Compound, Symmetry, Theory, Result
monoclinic Bi2Te2O5(TeO3)2, -, G₀W₀@r²SCAN (with r²SCAN's spin-orbit coupling added), computed smallest direct gap from G0W0 with spin-orbit coupling 4.22 eV; lowest direct bandgap relative to the fundamental bandgap (one-shot GW with spin-orbit interaction) 0.00 eV
Mg3 N4 W1, No. 31, r2SCAN meta-GGA, volume per atom 13 Å³ per atom